Computed values

Crystal & Space group & System & expt. & Functional & Remark & Result \\
\hline
diamond cubic Si(111) surface & - & d$_{slab}$ = 9.4 Å, hydrogen termination & - & GGA-PBE & - & CBM depth below vacuum 3.7 eV \\
AlN & - & neutral N vacancy defect in a sheet, periodic cell with 32 atoms & - & HSE06+D3(BJ) & - & calculated occupied-unoccupied gap 0.603 eV; total magnetization of the cell 1 μ_B; largest on-site spin moment 0.027 μ_B \\
IrO$_{2}$ & - & (100)-oriented film, ~11 Å thick, outermost O replaced by Se & - & r2SCAN+SOC & - & density of states N(E) averaged over approximately E$_{F}$ ± 0.2 eV 0.611 states/eV per atom \\
orthorhombic ordered AlP$_{0.5}$As$_{0.5}$(100) surface & Pmn2$_{1}$ & 3.9 Å thick film & - & GGA-PBEsol & - & valence band maximum below the vacuum level 5.9 eV \\
Mg2SSe & P3m1 & (11-20) surface, 6.2 Å film & - & HSE & - & CBM depth below vacuum 2.9 eV \\
trigonal B$_{2}$NAs & P3m1 & - & - & GGA-PBE & - & unit-cell parameter a 3.016 angstrom; lattice parameter c 5.034 angstrom; ρ 4.630 g/cc; avg. NN distance r$_{NN}$ 1.733 angstrom; As–neighbour distance averaged over the 4 closest atoms 1.981 angstrom \\
cubic NiVSi & F$\bar{4}$3m & - & - & GGA-PBE & - & volume 14 Å3/atom \\
monoclinic ordered Zr$_{0.5}$Ti$_{0.5}$O$_{2}$(001) surface & P2/c & 12.7 Å thick film & - & SevenNet-0 (machine-learned potential) & - & surface energy γ 0.9 J m⁻² \\
cubic C(111) surface & Fd$\bar{3}$m & d$_{slab}$ = 6.2 Å, hydrogen termination & bulk C (diamond, Fd-3m): smallest direct gap 7.12 eV (onset of direct absorption, natural diamond, optical absorption) & HSE06@PBE & - & calculated lowest direct bandgap 3.669 eV \\
willemite-II Si$_{3}$N$_{4}$ & - & Si-site Ce, 1 in every 24 substituted & undoped Si3N4 (amorphous): band gap 5.0 eV (298 K) & PBE+D3(BJ) & - & calculated maximum bandgap in the neighbourhood of the Fermi energy 1.534 eV; calculated occupied-unoccupied gap 1.534 eV \\
alpha-Co(0001) surface & - & 10.1 Å thick film & Co (β (HCP), P63/mmc): mean surface energy 2.1 J/m² & GGA-PBE & - & surface energy γ 2.1 J m⁻² \\
BiSb3Se6 & - & Cd substituting for Sb (site 1 of 3) in a sheet, 1 in 6 & - & r²SCAN & - & unit-cell parameter a 4.037 angstrom; unit-cell edge length b 7.063 angstrom; distance between the outermost atomic planes 6.966 angstrom; mean distance between the dopant and its 6 nearest neighbours 2.879 angstrom; relative change in area per atom -0.942 % \\
TaNbC2 & P-6m2 & - & - & GGA-PBE & - & density of states N(E) averaged over approximately E$_{F}$ ± 0.4 eV 0.421 states/eV per atom \\
FeCl2 & R-3m & sheet, 3 layers & - & rev-vdW-DF2 & - & vacuum work function 5.7 eV \\
trigonal AlGaNP(11$\bar{2}$0) surface & P3m1 & 5.3 Å thick film & - & HSE & - & calculated lowest direct bandgap 2.235 eV \\
trigonal ZnGeN$_{2}$(11$\bar{2}$0) surface & P3m1 & 9.5 Å thick film & bulk ZnGeN2 (Pna21): band gap 3.4 eV (photoluminescence) & GGA-PBEsol & doubtful: the gap is so narrow that the bands may be crossed or inverted & calculated lowest direct bandgap 0.110 eV \\